DFT results

DFT (r2SCAN) predicts that rhombohedral GeTe (+0.8% biaxial strain parallel to (11-20)) has a lowest zone-center optical phonon frequency (negative if imaginary) of 104.3 cm^-1.

PET-MAD-S 1.6 (machine-learned potential) predicts that Sn2Mo (space group P6222) has a lowest zone-center optical phonon frequency (negative if imaginary) of 82.94 cm^-1.

DFT (r2SCAN) gives RuMoSi (space group F-43m) (constrained to the MoCoSi lattice) a lowest zone-center optical phonon frequency (negative if imaginary) of 304.6 cm^-1.

SevenNet-l3i5 (machine-learned potential) predicts that Ge3Sb4 (space group P31c) has a lowest zone-center optical phonon frequency (negative if imaginary) of 19.39 cm^-1.

PBE+D3(BJ) predicts that ZrS2 (space group P-3m1) has a lowest zone-center optical phonon frequency (negative if imaginary) of 155.1 cm^-1.

DFT (r2SCAN) predicts that MgH2SeO5 (space group C2/c) (on the lattice of MgH2SO5) has a lowest zone-center optical phonon frequency (negative if imaginary) of 42.76 cm^-1.

DFT (PBEsol) gives ordered Mg0.5Cd0.25Zn0.25O (space group P4/mmm) (+1.5% biaxial strain parallel to (001)) a lowest zone-center optical phonon frequency (negative if imaginary) of 93.25 cm^-1.

DFT (PBEsol) predicts that CrB-type CaSi (pressure: 6 GPa) has a lowest zone-center optical phonon frequency (negative if imaginary) of 168.7 cm^-1.

PET-OMAD-S (machine-learned potential) gives Sn2Bi3Cu3 (space group P4mm) a lowest zone-center optical phonon frequency (negative if imaginary) of -26.61 cm^-1.

GFN1-xTB (tight binding) predicts that Pb3GeSe4 (space group P4/mmm) has a lowest zone-center optical phonon frequency (negative if imaginary) of -202.0 cm^-1.

DFT (PBEsol) predicts that Mg3P2 (space group P-3m1) (-0.5% biaxial strain parallel to (0001)) has a lowest zone-center optical phonon frequency (negative if imaginary) of 165.6 cm^-1, an average high-frequency dielectric constant of 9.271 and a directionally averaged long-wavelength refractive index of 3.045.

revPBE predicts that L12 Pd3Lu has a lowest zone-center optical phonon frequency (negative if imaginary) of 95.98 cm^-1.

DFT (PBE) gives cubic SrHfO3 (space group Pm-3m) (at 4 GPa) a lowest zone-center optical phonon frequency (negative if imaginary) of 30.30 cm^-1.

DFT (PBE) predicts that NbInPb2O6 (space group Amm2) has a lowest zone-center optical phonon frequency (negative if imaginary) of 47.41 cm^-1, an average high-frequency dielectric constant of 5.625 and a directionally averaged long-wavelength refractive index of 2.372.

DFT (PBEsol) predicts that SnPbS2 (space group Pmm2) has a lowest zone-center optical phonon frequency (negative if imaginary) of -79.55 cm^-1.

SevenNet-l3i5 (machine-learned potential) predicts that CoFe7N2 (space group P4/mmm) has a lowest zone-center optical phonon frequency (negative if imaginary) of -35.87 cm^-1.

DFT (PBE) gives ordered Sn0.5Si0.5O2 (space group Cmmm) (+1% strain applied along the [100] axis) a lowest zone-center optical phonon frequency (negative if imaginary) of 147.3 cm^-1 and an average high-frequency dielectric constant of 4.179.

PET-OMat-S (machine-learned potential) predicts that ordered MnTe0.5Se0.5 (space group R-3m) has a lowest zone-center optical phonon frequency (negative if imaginary) of 77.78 cm^-1.

SevenNet-l3i5 (machine-learned potential) predicts that Cu3Zn (space group Pm-3m) has a lowest zone-center optical phonon frequency (negative if imaginary) of 158.5 cm^-1.

DFT (PBE) predicts that BAl3N4 (space group P-43m) has a lowest zone-center optical phonon frequency (negative if imaginary) of 333.9 cm^-1 and an average high-frequency dielectric constant of 4.855.

SevenNet-0 (machine-learned potential) gives In2Co2AuNi (space group P3m1) a lowest zone-center optical phonon frequency (negative if imaginary) of 47.17 cm^-1.

SevenNet-0 (machine-learned potential) predicts that ordered HgSe0.5Te0.5 (space group P3m1) (+2% strain applied along the [11-20] axis) has a lowest zone-center optical phonon frequency (negative if imaginary) of 16.63 cm^-1.

PET-OMAD-S (machine-learned potential) predicts that CsCl-type AlNi (-1% strain applied along the [111] axis) has a lowest zone-center optical phonon frequency (negative if imaginary) of 294.9 cm^-1.

CHGNet 0.3.0 (machine-learned potential) predicts that a sheet of Mo2SSe3 (+0.75% biaxial strain in its plane) has a lowest zone-center optical phonon frequency (negative if imaginary) of 100.1 cm^-1.